BiSbSTe2, 2D sheet by MACE-MPA-0+D3(BJ) (machine-learned potential) → ΔH_f -0.20 eV atom⁻¹
NbRu2Al (No. 123) by SevenNet-0 (machine-learned potential) → ΔH_f -0.61 eV atom⁻¹
TiWO4 (No. 65), (1+1) SL by DFT (r2SCAN) (remark: doubtful: it includes the strain energy of another functional's geometry) → ΔH_f -2.62 eV atom⁻¹
ZrTaW (Imma) by DFT-PBE (remark: doubtful: it includes the strain energy of another functional's geometry) → ΔH_f 0.30 eV atom⁻¹